Calculated properties

1. SiIOC(CH3)(CHC(CH3)(O)) adsorbed on Si-terminated IrSi(011) (axes b < a < c): rev-vdW-DF2 adsorbate O–Si bond length 1.65 Å, adsorbate Si–I bond length 2.57 Å